Within HSE06, of the electrons alone, at long wavelengths, langasite-type Sr3Ga3TaSi2O14 is found to have a birefringence magnitude of 0.049 and a real part of the refractive index of 1.759.